Computed values

[harmonic transition-state theory on r2SCAN+rVV10//rev-vdW-DF2] dissociation of adsorbed CH3C(O)O into adsorbed CH3CO and O on Rh(111) (remark: the same calculation in rev-vdW-DF2 missed its lab check on barriers; the slab's lower magnetic state isn't used): base-10 logarithm of the forward reaction rate constant in s⁻¹ at 200 °C = 0.7, base-10 logarithm of the forward reaction rate constant in s⁻¹ at 300 °C = 2.7, base-10 logarithm of the forward reaction rate constant in s⁻¹ at 400 °C = 4.1, log₁₀(k_−1/s⁻¹), reverse step, per site with θ = 1 for each reacting adsorbate, T = 300 °C = 4.3
[optB88-vdW//rev-vdW-DF2] CH2C(CH)O* + O* → CH2C(C)O* + OH* on Pt(111) (remark: the same calculation in rev-vdW-DF2 missed its lab check): activation barrier from reactants adsorbed at infinite separation = 1.46 eV
[r2SCAN] BAs (No. 216), 30° Shockley partial, Burgers vector 1/6⟨112⟩, line along ⟨110⟩, glide plane (111), core structure: glide set, with its core atoms paired along the line, dipole array with cores 16 Å apart (remark: not checked against measurements): θ_min at the As core = 93 deg, max. bond angle, As dislocation core = 125 deg, lowest Voronoi volume change per atom with respect to the bulk, As core = -4.6 %, upper limit of the per-atom Voronoi volume change with respect to the perfect crystal, As core = 12.8 %
[ωB97M-V//ωB97X-D3(BJ)] gaseous Ni(CO)3(NH3), name: amminetricarbonylnickel: ΔE_relax (cation, neutral geometry → cation geometry) = -0.66 eV
[PBEsol] 3-atom Mo cluster on the Ru(0001) surface, lowest form found, unreacted with the surface (remark: the same calculation in r2SCAN+rVV10 missed its lab check): energy gain per atom on clustering of isolated adatoms (positive if clustering is favorable) = 0.05 eV, detachment energy of one atom to an isolated adatom = 0.30 eV, formation energy per atom with respect to bulk metal = 0.97 eV, binding energy per atom relative to free atoms (positive = bound) = 6.15 eV
[B2GP-PLYP-D3(BJ)//ωB97X-D3(BJ)] gaseous CuI, name: copper monoiodide (remark: not checked against measurements): EA_ad = 1.36 eV
[r2SCAN] a-Ga2O3, Ga atom (neighbours O at 1.86, 1.92 and 1.94 Å; H at 1.54 Å; nearest metal Ga at 3.16 Å; 1.54 Å from the defect) at an O vacancy holding one H (charge +1; as H on metal; the missing O was bonded to 3 Ga; nearest metals Ga at 1.7 Å, Ga at 2.5 Å, Ga at 2.6 Å, Ga at 3.6 Å and Ga at 3.6 Å) (remark: such values missed their lab check; a learned potential made the glass; includes a lasting rearrangement of the glass): gallium-71 quadrupolar coupling C_Q = -30.6 MHz, electric field gradient asymmetry parameter = 0.52
[LAK on r2SCAN geometries] amorphous phase of In-Ga-Zn-O with 1:1:4 cation stoichiometry, O atom (bonded to 2 In and 2 Zn; 3.52 Å from the defect) at interstitial H (charge -1; as a hydroxyl; nearest metals Zn at 2.2 Å, Zn at 2.7 Å, In at 2.7 Å, Zn at 2.7 Å and Zn at 2.8 Å) (remark: such values missed their lab check; a learned potential made the glass; it may ionize in a larger cell; metals trap two of the electrons, and in HSE06 such forms are almost never as stable as charge +1): ¹⁷O QCC (C_Q) = -2.82 MHz
[PBEsol] Mo-for-Si substitution at the (211) twin boundary in C11b MoSi2, one antisite atom per 0.85 nm² (remark: not checked against measurements): ΔE_seg for the lowest-energy segregation site, bulk MoSi2 substitutional reference (negative = attractive) = -3.13 eV
[r2SCAN] low-density amorphous InGaZnO4 (4.75 g/cm³), O atom (bonded to 1 In, 1 Ga and 2 Zn; 3.31 Å from the defect) at an O vacancy holding one H (charge +1; as H on metal; the missing O was bonded to 1 In and 2 Ga; nearest metals In at 2.0 Å, Ga at 2.7 Å, Ga at 2.9 Å, Zn at 3.2 Å and Zn at 3.3 Å) (remark: not checked against measurements; a learned potential made the glass; includes a lasting rearrangement of the glass; without the cell's charged background, about 0.2 eV higher per unit of positive charge; with the core hole its sign may differ): O 1s binding energy shift in the initial-state approximation, relative to the O mean in the pristine film = 0.43 eV, O 1s binding energy shift in the initial-state approximation, relative to the same atom without the defect = -0.16 eV
[HSE06-D3(BJ)//r2SCAN+rVV10] amorphous HfO2 surface with an OH density of 6.7 nm⁻², tetrakis(ethylmethylamido)hafnium adsorbed on a full inhibitor layer of trimethoxy(propyl)silane (bound by Si(nPr)(OMe)3 + H* → SiC5H13O2* + CH4O; 2.5 per nm²), 1.19 nm² cell (remark: not checked against measurements; one patch of a glass that a learned potential made): non-dissociative adsorption energy (negative if bound) = -0.80 eV
[DD-PBE0] peroxide-type STH defect (q = +2) in a-InGaZnO (In/Ga/Zn = 4/1/1), mean over sites at the top of the valence band, Fermi level at the conduction band minimum, against the perfect film (remark: a learned potential made the glass; not checked against measurements, and a related check on crystals missed): defect formation energy, q = +2 = 3.16 eV
[optB88-vdW//rev-vdW-DF2] Mo(HBr)NBr adsorbed on the Mo/N-terminated (001) surface of β-Mo2N (remark: the same calculation in rev-vdW-DF2 missed its lab check; some starts fell apart, so it may be short-lived): formation energy relative to Mo(s), HBr(g), NH3(g) and H2(g) = -1.95 eV
[r2SCAN+rVV10 with HSE06 band edges] 2H-MoS2 (No. 194), C-for-Mo substitution, in the growth that favours it most, with chemical potentials relative to the elements of 0 eV for C and -2.97 eV for Mo (remark: not checked against measurements): charge-state 0 formation energy (EF at the VB maximum) = 4.89 eV, charge-state -1 formation energy (EF at the VB maximum) = 5.48 eV, charge-state -2 formation energy (EF at the VB maximum) = 6.66 eV, formation energy (EF = Eg/2) = 4.74 eV
[ωB97X-D3(BJ)] gaseous AlCl2Br⁺, doublet, cation of: bromodichloroaluminium: vibrational zero-point energy = 0.115 eV
[r2SCAN ΔSCF on r2SCAN+rVV10 geometries] bare Si(100), with buckled dimers (p(2×2)), Cl atom (bonded to Si of the surface) of reacted BCl3 (split into BCl2 (on Si) and Cl (on Si)), coverage 0.85 per nm² (remark: its lab check passed, but had no case like this; other products may be lower): binding energy Eb of the chlorine 2p3/2 level with respect to the vacuum level of the surface without adsorbates (calibrated to one measured line) = 204.02 eV
[PBEsol] HfO2 in the polar orthorhombic Pca2_1 structure with Al replacing 12.5% and Ti replacing 6.25% of the cations, charge-balanced by vacancies on 3.12% of the O sites, stress-free, one quasi-random Hf26Al4Ti2O62 cell, uniform polarization reversal through the tetragonal structure (remark: not checked against measurements; the polar phase is strongly distorted; includes an atom's hop to another site; the tetragonal structure is distorted): polarisation switching barrier = 22.2 meV per formula unit, ΔE(reversed − initial), same dopant site occupancy = 3.9 meV per formula unit, spontaneous polarisation along c, taken as half the switched charge = 33.3 μC cm⁻²
[r2SCAN+rVV10//rev-vdW-DF2] NH adlayer on the Si-terminated NbSi2 (10-12) facet, 1.53 nm² cell (remark: not checked against measurements; the surface itself rearranges): mean formation energy per adsorbate at 2.0 per nm², against NH3(g) and H2(g) = -1.02 eV, mean formation energy per adsorbate at 3.9 per nm², against NH3(g) and H2(g) = -0.90 eV, mean formation energy per adsorbate at 5.9 per nm², against NH3(g) and H2(g) = -0.74 eV, mean formation energy per adsorbate at 7.8 per nm², against NH3(g) and H2(g) = -0.68 eV, mean formation energy per adsorbate at 9.8 per nm², against NH3(g) and H2(g) = -0.65 eV, mean formation energy per adsorbate at 13.7 per nm², against NH3(g) and H2(g) = -0.56 eV
[HSE06] wurtzite GaN, Ti at an interstitial site, in its lowest form at each charge (remark: not checked against measurements): lowest diagonal component of the elastic dipole tensor in its principal axes, for charge state +3 and a Fermi level at the valence band edge (positive if it swells the crystal) = 14.3 eV, intermediate principal component of the defect elastic dipole in charge state +3, Fermi energy at the valence-band maximum, positive for a defect that expands the host = 23.4 eV, highest principal component of the elastic dipole tensor, P_max (charge state +3, Fermi level at the valence band maximum, positive for expansion of the host) = 23.6 eV
[r2SCAN+rVV10] unsupported (101) nanosheet comprising 8 cationic layers of orthorhombic Pca21-ZrO2, polar axis c, with 1 × (F⁻ added on the positive face and H⁺ added on the negative face) per 37 Å² cell (remark: not checked against measurements): diagonal component of the surface stress tensor along the 5.06 Å cell edge (tension positive) = 0.79 N/m, surface stress in the in-plane direction orthogonal to the 5.06 Å edge of the surface cell (positive values tensile) = 5.11 N/m, absolute off-diagonal component of the surface stress tensor, with one axis along the 5.06 Å cell edge = 1.30 N/m
[HSE06-D3(BJ)//r2SCAN+rVV10] α-AlF3(01-12) (CN = 5 site), reaction Al* + F* + HCl(g) → AlCl* + HF(g) at a top Al atom (originally bonded to 5 F), 1.92 nm² cell (remark: not checked against measurements; a state may be metastable): energy of reaction for ligand uptake = 0.90 eV
[r2SCAN+rVV10] low-k organosilicate glass (SiCOH) with a 1:1 CH3:Si ratio (Si22C22O33H66 supercell), one Ne atom, at one cell's bottleneck, centred 1.56 Å from the nearest atom of the undisturbed glass, closest contact Ne to H 2.48 Å (remark: not checked against measurements; the glass is a bond-switching model): gas permeation barrier, taken as the maximum insertion energy along the easiest path through the glass with respect to the free gas = 0.02 eV, percolation barrier for diffusion through the glass, measured from the deepest site = 0.14 eV, change in the permeation barrier due to zero-point motion = 0.01 eV
[r2SCAN] amorphous phase of In-Ga-Zn-O with 1:3:2 cation stoichiometry, O atom (bonded to 3 In and 1 Ga; 3.87 Å from the defect) at an O vacancy (charge +2; the missing O was bonded to 1 In and 3 Ga; nearest metals Ga at 2.2 Å, In at 2.3 Å, Ga at 2.5 Å, Ga at 2.6 Å and Ga at 3.0 Å) (remark: not checked against measurements; a learned potential made the glass; without the cell's charged background, about 0.2 eV higher per unit of positive charge; with the core hole its sign may differ): O 1s binding energy shift in the initial-state approximation, relative to the O mean in the pristine film = 0.23 eV, O 1s binding energy shift in the initial-state approximation, relative to the same atom without the defect = 0.03 eV
[LAK on r2SCAN geometries] Si (Fd-3m) doped with 1.85 at.% substitutional Te (9.2×10²⁰ cm⁻³), periodic array of neutral dopants, at the undoped r2SCAN lattice, no spin-orbit coupling (remark: the same calculation in HSE06 missed its lab check): optical effective mass of the undoped host in the rigid-band approximation at the same electron concentration = 0.389 m0, unscreened ħω_p (undoped host, rigid bands, same electron concentration) = 2.55 eV